An ordered monolayer of the phosphonic acid C4H11O3P (R-PO(OH)2 → RPO3H* + ½ H2, R = butyl) on clean Cu(111) (4.55 molecules/nm², 1 per cell) was studied in rev-vdW-DF2 (remark: this kind of calculation missed its lab check; such tilts were far too large), where its tail-group tilt (from surface normal) equals 19 deg.